Calculated properties

r2SCAN with HSE06 band edges run on La on AlP(001) (remark: this method failed a lab check: a barrier's change between two contacts on one III–V crystal; this method failed a lab check: a barrier's change between two nitrides or other such compounds on Si or Ge) finished: electron barrier = 0.00849 eV, hole barrier = 2.25 eV
r2SCAN+rVV10 with HSE06 band edges run on F-43m AlSb(110) on P3221 SiO2(10-11), fit 2 finished: valence offset (film less substrate) = 4.06 eV
r2SCAN+rVV10 run on two-layer Bi2S3 slab finished: normal stiffness = 39.4 GPa/nm, shear stiffness = 16.4 GPa/nm, gap between the layers' outermost nuclei = 2.79 Å
r2SCAN+rVV10 with HSE06 band edges run on R-3c Al2O3(0001) on Pbcn CaB2O4(001) finished: valence offset (film less substrate) = -0.135 eV, conduction offset (film less substrate) = 0.841 eV
r2SCAN+rVV10 with HSE06 band edges run on c-BN(110) on top of BaO2(001) finished: valence offset (film less substrate) = -1.65 eV, conduction offset (film less substrate) = 0.286 eV
r2SCAN+rVV10 run on P-3m1 Nd2O3(0001) on P-3m1 CaMg2As2(0001) finished: work of separation = 1.02 J/m², shortest distance across = 2.02 Å, interface dipole = 0.210 eV
r2SCAN+rVV10 with HSE06 band edges run on Ru(0001) contact to Ba2HfS4(001) (remark: this method failed a lab check: a barrier's change between two metals on one substrate) finished: electron barrier = -0.957 eV, hole barrier = 2.58 eV
r2SCAN+rVV10 run on Ag(111) on top of Na2S(111) finished: shortest distance across = 2.75 Å, interface dipole = 1.77 eV
r2SCAN+rVV10 with HSE06 band edges run on PtCoO2(01-12) contact to Nb2Se9(010) (remark: this method failed a lab check: a barrier's change between two metals on one substrate) finished: electron barrier = 0.961 eV, hole barrier = 0.527 eV
r2SCAN+rVV10 run on Au(111) on top of LiOH(001) finished: shortest distance across = 2.54 Å, interface dipole = 0.963 eV
r2SCAN+rVV10 with HSE06 band edges run on P42/nmc ZrO2(101) on P63/mmc GaSe(0001) finished: valence offset (film less substrate) = -1.91 eV, conduction offset (film less substrate) = 1.99 eV
r2SCAN+rVV10 with HSE06 band edges run on P2/c GdTaO4(010) on P-3m1 BaMg2P2(0001) (remark: 4f levels left out) finished: valence offset (film less substrate) = -4.13 eV, conduction offset (film less substrate) = -0.286 eV
r2SCAN+rVV10 run on LiH(100) on top of tetragonal BaTiO3(100) finished: work of separation = 1.54 J/m², shortest distance across = 1.95 Å, interface dipole = -0.426 eV
r2SCAN+rVV10 run on RbTbSe2(0001) on top of InSe(0001) (P6_3/mmc) finished: work of separation = 0.305 J/m², shortest distance across = 3.69 Å, interface dipole = -2.85 eV
r²SCAN run on cubic perovskite BaMoO3 (1 1 0) surface finished: surface energy = 1.4 J/m²
r2SCAN+rVV10 with HSE06 band edges run on SrMg2Bi2(0001) on top of Sb2Te3(0001) finished: valence offset (film less substrate) = 0.864 eV, conduction offset (film less substrate) = 1.22 eV
r2SCAN with HSE06 band edges run on InSb on amorphous SiO2 (remark: a learned potential made the glass; doubtful) finished: hole barrier = 5.18 eV
r2SCAN+rVV10 run on CuAu(101) deposited on Ca-ended orthorhombic perovskite-structured CaTiO3(010) finished: spacing = 2.57 Å
r2SCAN+rVV10 with HSE06 band edges run on MoSe2 on HfS2 finished: electron barrier from the lower sheet into the upper = 1.02 eV
HSE06 + SOC run on interface of InGaAs (In fraction 0.5625) with In0.375Al0.25Ga0.375As on InP(001) finished: electron barrier from the first layer into the second = 0.298 eV, hole barrier from the first layer into the second = 0.0984 eV, theoretical first layer's gap = 0.601 eV, theoretical second layer's gap = 0.997 eV
HSE06 + SOC run on interface of SiGe (Ge fraction 0.5) with SiGe (Ge fraction 0.375) on Si0.625Ge0.375(001) finished: electron barrier from the first layer into the second = -0.102 eV, hole barrier from the first layer into the second = 0.128 eV, theoretical first layer's gap = 0.965 eV, theoretical second layer's gap = 0.990 eV
r2SCAN+rVV10 run on Rh(111) on top of SiO2(100) (I-42d) finished: shortest distance across = 2.08 Å
r²SCAN run on NASICON-type AgHf2(PO4)3 (01-12) surface finished: surface energy = 0.8 J/m²
r2SCAN+rVV10 with HSE06 band edges run on Im-3m Ta(100) on I-42d AgGaTe2(101) (remark: this method failed a lab check: a barrier's change between two metals on one substrate) finished: electron barrier = 0.698 eV, hole barrier = 0.361 eV
HSE06 + SOC run on Ge/In0.3125Ga0.6875As0.5P0.5 on Ge(110) finished: hole barrier from the first layer into the second = 0.703 eV, theoretical first layer's gap = 0.716 eV, theoretical second layer's gap = 1.48 eV
r2SCAN+rVV10 with HSE06 band edges run on RbBr(110) on top of LaYO3(001), fit 2 finished: valence offset (film less substrate) = -1.09 eV, conduction offset (film less substrate) = -2.08 eV
r2SCAN+rVV10 with HSE06 band edges run on hexagonal La(0001) contact to monoclinic HfO2(10-1) (remark: this method failed a lab check: a barrier's change between two metals on one substrate) finished: electron barrier = 1.08 eV, hole barrier = 4.58 eV
r2SCAN+rVV10 with HSE06 band edges run on CuAlS2(101) on top of HfO2(011) (Pbca) finished: valence offset (film less substrate) = 3.31 eV, conduction offset (film less substrate) = 0.440 eV
r2SCAN+rVV10 run on Mg(0001) on top of InGaSb2(100) [zincblende (110)] (remark: this method failed a lab check: work of separation) finished: work of separation = 0.928 J/m²
r2SCAN+rVV10 with HSE06 band edges run on CaBr2(010) on top of HfSiO4(101) finished: valence offset (film less substrate) = 1.91 eV, conduction offset (film less substrate) = 0.507 eV
r2SCAN+rVV10 with HSE06 band edges run on R-3 MgTiO3(10-14) on Fm-3m Rb2TeCl6(110) finished: valence offset (film less substrate) = -0.857 eV, conduction offset (film less substrate) = 1.33 eV
r2SCAN+rVV10 with HSE06 band edges run on Cu2ZnGeSe4(103) on top of CuGaSe2(103), fit 2 finished: valence offset (film less substrate) = 0.151 eV, conduction offset (film less substrate) = -0.418 eV